According to r²SCAN+SOC, Au6InSb in Pmm2 (+3% strain applied along the [100] axis) (remark: doubtful: the k-mesh, or the interpolation on it, may be too coarse) has a density of states within about 0.2 eV of the Fermi level of 0.290 states/eV per atom.
At the HISS level, SrMgAl3 in I-4m2 shows a density of states within about 0.2 eV of the Fermi level of 0.216 states/eV per atom, a shear modulus (Hill average) of 41.44 GPa, a Young's modulus (Hill average) of 98.16 GPa, an elastic constant C11 of 89.62 GPa, an elastic constant C12 of 32.54 GPa and an elastic constant C13 of 26.93 GPa.
According to r2SCAN, Co2Pd6Ni in Fmmm has a density of states within about 0.2 eV of the Fermi level of 0.789 states/eV per atom, a spin polarisation near the Fermi level of -59.39 % and a largest spin moment on one atom of 2.240 μB.
According to HSE06, BaSn in P63/mmc (remark: doubtful) has a density of states within about 0.2 eV of the Fermi level of 0.757 states/eV per atom and a mean Fermi velocity of 6.307 10⁵ m/s.
According to r2SCAN, Zr2Ti4GeAs2 in Amm2 has a density of states within about 0.2 eV of the Fermi level of 0.435 states/eV per atom.
According to MS-PBEl, Ru3ZnSi2 in P4/mmm (pressurized to 6 GPa) has a density of states within about 0.2 eV of the Fermi level of 0.593 states/eV per atom.
At the PBEsol level, Pt4NiCu5 in P4/mmm ((001) in-plane biaxial strain of -1%) (remark: doubtful) shows a density of states within about 0.2 eV of the Fermi level of 1.021 states/eV per atom, a spin polarisation near the Fermi level of -17.66 % and a largest spin moment on one atom of 0.280 μB.
At the HSE06 level, ScInTe2 in P-3m1 shows a density of states within about 0.2 eV of the Fermi level of 0.080 states/eV per atom.
According to r²SCAN+rVV10, TiNi5 in C2/m has a density of states within about 0.2 eV of the Fermi level of 1.022 states/eV per atom.
According to PBEsol, ZrFeCo4 in F-43m has a density of states within about 0.2 eV of the Fermi level of 1.092 states/eV per atom, a spin polarisation near the Fermi level of -63.81 %, a largest spin moment on one atom of 2.755 μB, a magnetocrystalline anisotropy (positive for an easy axis) of 0.000 meV/atom, a magnetocrystalline anisotropy per volume (positive for an easy axis) of 0.000 MJ/m³ and an orbital moment of the most magnetic element of 0.077 μB.
According to HSE06, Sn2ZrS3Te3 in P3m1 (-0.8% strain applied along the [11-20] axis) has a density of states within about 0.2 eV of the Fermi level of 0.126 states/eV per atom.
According to HSE06, ψ-Au3In2 (biaxially strained by +1.6% in the (10-10) plane, cell otherwise fixed) has a density of states within about 0.2 eV of the Fermi level of 0.233 states/eV per atom, an energy relative to the unstrained cell of 6.185 meV/atom and a mean in-plane stress, positive in tension of 2.664 GPa.